Compound	Symmetry	System	Functional	Average DOS within approximately ±0.2 eV of the Fermi level [states/eV per atom]
TaTcIrAl	F-43m	(110) surface, 13.1 Å film	r²SCAN+SOC	0.373